Computed values

crystal; symmetry; functional; result
Ba3AgNbS6; R-3c; r2SCAN+rVV10; "energy above hull 0.0 meV/atom; cohesive energy 4.93 eV/atom; density 4.75 g/cm³"
SnGe3Te4; No. 31; r2SCAN+rVV10; "mean Bader charge (Sn) 0.68 e; mean Bader charge (Ge) 0.41 e; mean Bader charge (Te) -0.48 e"
Na5InS4; No. 11; r2SCAN shifted to the HSE06 gap; "onset of direct absorption at 1 per μm 3.14 eV; calculated onset above band gap 0.08 eV; onset of direct absorption at 10 per μm 3.94 eV; direct absorption at 589 nm 0.00 per μm; efficiency of an ideal solar cell 0.5 μm thick by direct absorption 3.2 %"
Ba2Mg3ZnGe4; No. 115; r2SCAN meta-GGA; "mean Bader basin volume (Ba) 27.6 Å³; mean Bader basin volume (Mg) 7.3 Å³; mean Bader basin volume (Zn) 19.1 Å³; mean Bader basin volume (Ge) 35.7 Å³"